First-principles data

silicon-rich hydrogenated amorphous silicon nitride (SiN:H) with 13% H (modelled as Si52N56H16), reaction Si-H + NH3 → Si-NH2 + H2 of one molecule with one Si-H bond, at one 1.49 Å bond picked for a low product, with the attacked Si bonded to 1 H, 2 N and 1 Si, and the leaving H to 1 Si, in the product by r2SCAN+rVV10 (remark: the glass is a bond-switching model) => partial charge of the attacked silicon from Bader analysis 2.47 e, net Bader charge on the reacting molecule's N -1.61 e
vitreous Si<sub>4</sub>O<sub>5</sub>N<sub>2</sub>, reaction Si-N + H2 → Si-H + H-N of one molecule with one Si-N bond, after reaction, 1.73 Å bond chosen as representative, attacked site SiO_2N_2, leaving N bound to 3 Si at 131° and 131° to the reacting bond by r2SCAN+rVV10 (remark: a learned potential made the glass; the attacked bond doesn't fully break) => partial charge of the attacked silicon from Bader analysis 3.12 e, Bader effective charge of the departing N atom -2.00 e, Bader charge on the attacking H atom of the molecule -0.70 e, partial charge (Bader) on the transferred H 0.46 e
vitreous La<sub>2</sub>Si<sub>2</sub>O<sub>7</sub>, reaction Si-O + NH3 → Si-NH2 + H-O of one molecule with one Si-O bond, at one 1.62 Å bond picked for a low transition state, with the attacked Si bonded to 4 O, and the leaving O to 1 Si and 2 La at angles of 85° and 125° to the bond, before the molecule comes by r2SCAN+rVV10 (remark: a learned potential made the glass) => partial charge of the attacked silicon from Bader analysis 3.20 e, Bader effective charge of the departing O atom -1.56 e
hydrogenated amorphous silicon-carbon alloy (a-SiC:H) with 42 at.% H (model composition Si<sub>40</sub>C<sub>44</sub>H<sub>60</sub>), reaction Si-C + HBr → Si-Br + H-C of one molecule with one Si-C bond, at one 1.88 Å bond picked as typical, with the attacked Si bonded to 3 C and 1 Si, and the leaving C to 2 H and 2 Si at angles of 101°, 113° and 116° to the bond, before the molecule comes by r2SCAN+rVV10 (remark: the glass is a bond-switching model) => partial charge of the attacked silicon from Bader analysis 2.09 e, Bader effective charge of the departing C atom -1.44 e
amorphous HfSiO4, reaction Si-O + NH3 → Si-NH2 + H-O of one molecule with one Si-O bond, at one 1.6 Å bond picked for a low transition state, with the attacked Si bonded to 4 O, and the leaving O to 2 Si at an angle of 130° to the bond, before the molecule comes by r2SCAN+rVV10 (remark: a learned potential made the glass) => partial charge of the attacked silicon from Bader analysis 3.25 e, Bader effective charge of the departing O atom -1.63 e
fluorosilicate glass (SiOF) with 7% F (modelled as Si36F8O68), reaction Si-O + HBr → Si-Br + H-O of one molecule with one Si-O bond, at one 1.59 Å bond picked as typical, with the attacked Si bonded to 1 F and 3 O, and the leaving O to 2 Si at an angle of 153° to the bond, with the molecule beside it, before it reacts by r2SCAN+rVV10 (remark: the glass is a bond-switching model) => partial charge of the attacked silicon from Bader analysis 3.28 e, Bader effective charge of the departing O atom -1.64 e, net Bader charge on the reacting molecule's Br -0.17 e, partial charge (Bader) on the transferred H 0.19 e
a-SiOₓ (x = 1.75, Si<sub>40</sub>O<sub>70</sub> model), reaction Si-Si + NH3 → Si-NH2 + H-Si of one molecule with one Si-Si bond, at one 2.3 Å bond picked for a low product, with the attacked Si bonded to 3 O and 1 Si, and the leaving Si to 3 O and 1 Si at angles of 110°, 110° and 111° to the bond, before the molecule comes by r2SCAN+rVV10 (remark: the glass is a bond-switching model) => partial charge of the attacked silicon from Bader analysis 2.63 e, Bader effective charge of the departing Si atom 2.29 e
hydrogenated amorphous silicon carbonitride (a-SiCN:H, 21 at.% H, Si<sub>46</sub>N<sub>32</sub>C<sub>26</sub>H<sub>28</sub> cell), reaction Si-N + HCl → Si-Cl + H-N of one molecule with one Si-N bond, at one 1.71 Å bond picked for a low transition state and as typical, with the attacked Si bonded to 1 H and 3 N, and the leaving N to 1 H and 2 Si at angles of 92° and 131° to the bond, with the molecule beside it, before it reacts by r2SCAN+rVV10 (remark: the glass is a bond-switching model) => partial charge of the attacked silicon from Bader analysis 2.97 e, Bader effective charge of the departing N atom -2.01 e, net Bader charge on the reacting molecule's Cl -0.49 e, partial charge (Bader) on the transferred H 0.40 e
a-SiO<sub>2</sub> (1 OH per 6 Si, Si<sub>36</sub>O<sub>75</sub>H<sub>6</sub> supercell), reaction Si-OH + CH3OH → Si-OCH3 + H2O of one molecule with one Si-OH bond, at one 1.61 Å bond picked as typical, with the attacked Si bonded to 4 O, and the leaving O to 1 H and 1 Si at an angle of 122° to the bond, with the molecule beside it, before it reacts by r2SCAN+rVV10 (remark: the glass is a bond-switching model) => partial charge of the attacked silicon from Bader analysis 3.26 e, Bader effective charge of the departing O atom -1.46 e, net Bader charge on the reacting molecule's O -1.19 e, partial charge (Bader) on the transferred H 0.62 e
Si<sub>40</sub>O<sub>40</sub>N<sub>18</sub>C<sub>10</sub>H<sub>14</sub> model of amorphous SiOCN with 11 at.% hydrogen, reaction Si-C + HCl → Si-Cl + H-C of one molecule with one Si-C bond, reaction product from one 1.98 Å bond picked for low TS energy, with 3 O and 1 C on the attacked Si and 2 H and 2 Si on the leaving C, whose other bonds made 101°, 102° and 140° with the reacting bond by r2SCAN+rVV10 (remark: the glass is a bond-switching model) => partial charge of the attacked silicon from Bader analysis 3.19 e, Bader effective charge of the departing C atom -0.74 e, net Bader charge on the reacting molecule's Cl -0.76 e, partial charge (Bader) on the transferred H 0.00 e
low-density SiO<sub>2</sub> glass, reaction Si-O + NH3 → Si-NH2 + H-O of one molecule with one Si-O bond, before reaction, molecule next to a 1.63 Å scissile bond chosen as representative, where the attacked silicon has 4 O ligands and the leaving oxygen binds 2 Si at 136° to the bond by r2SCAN+rVV10 (remark: the glass is a bond-switching model) => partial charge of the attacked silicon from Bader analysis 3.26 e, Bader effective charge of the departing O atom -1.63 e, net Bader charge on the reacting molecule's N -1.28 e, partial charge (Bader) on the transferred H 0.46 e
amorphous hydrogenated silicon with 10 at.% hydrogen content (simulated as H<sub>12</sub>Si<sub>108</sub>), reaction Si-Si + CH3OH → Si-OCH3 + H-Si of one molecule with one Si-Si bond, at one 2.38 Å bond picked as typical, with the attacked Si bonded to 4 Si, and the leaving Si to 4 Si at angles of 96°, 110° and 131° to the bond, before the molecule comes by r2SCAN+rVV10 (remark: a learned potential made the glass) => partial charge of the attacked silicon from Bader analysis 0.02 e, Bader effective charge of the departing Si atom 0.14 e
organosilicate glass (SiCOH) with one methyl group to three Si (modelled as Si30C10O55H30), reaction Si-O + CH3OH → Si-OCH3 + H-O of one molecule with one Si-O bond, at one 1.62 Å bond picked for a low transition state, with the attacked Si bonded to 4 O, and the leaving O to 2 Si at an angle of 122° to the bond, at the transition state by r2SCAN+rVV10 (remark: the glass is a bond-switching model; a higher saddle may lie on the way) => partial charge of the attacked silicon from Bader analysis 3.26 e, Bader effective charge of the departing O atom -1.55 e, net Bader charge on the reacting molecule's O -1.36 e, partial charge (Bader) on the transferred H 0.66 e
amorphous SiBCN with 8% H (modelled as Si28B24N54C8H10), reaction Si-C + CH3OH → Si-OCH3 + H-C of one molecule with one Si-C bond, at one 1.9 Å bond picked as typical, with the attacked Si bonded to 2 N and 2 C, and the leaving C to 2 B and 2 Si at angles of 95°, 115° and 130° to the bond, with the molecule beside it, before it reacts by r2SCAN+rVV10 (remark: the glass is a bond-switching model; other bonds change too) => partial charge of the attacked silicon from Bader analysis 2.89 e, Bader effective charge of the departing C atom -2.62 e, net Bader charge on the reacting molecule's O -1.30 e, partial charge (Bader) on the transferred H 0.65 e
organosilicate glass (SiCOH) with 25% of its bridges as Si-CH<sub>2</sub>-Si (Si<sub>32</sub>C<sub>16</sub>O<sub>48</sub>H<sub>32</sub> model), reaction Si-C + HBr → Si-Br + H-C of one molecule with one Si-C bond, cleavage product of one typical scissile bond (1.85 Å), from attack at Si bearing 2 O and 2 C, leaving-group C attached to 2 H and 2 Si at 110°, 110° and 111° to the original bond by r2SCAN+rVV10 (remark: the glass is a bond-switching model) => partial charge of the attacked silicon from Bader analysis 3.01 e, Bader effective charge of the departing C atom -0.80 e, net Bader charge on the reacting molecule's Br -0.69 e, partial charge (Bader) on the transferred H 0.08 e
Si<sub>22</sub>C<sub>22</sub>O<sub>33</sub>H<sub>66</sub> supercell representing low-k OSG (SiCOH) with one terminal methyl per Si, reaction Si-CH3 + CH3OH → Si-OCH3 + CH4 of one molecule with one Si-CH3 bond, pre-reactive complex, one typical scissile bond (1.86 Å), attack at Si bearing 2 O and 2 C, leaving-group C attached to 3 H and 1 Si at 110°, 111° and 112° to the scissile bond by r2SCAN+rVV10 (remark: the glass is a bond-switching model) => partial charge of the attacked silicon from Bader analysis 3.04 e, Bader effective charge of the departing C atom -0.78 e, net Bader charge on the reacting molecule's O -1.20 e, partial charge (Bader) on the transferred H 0.63 e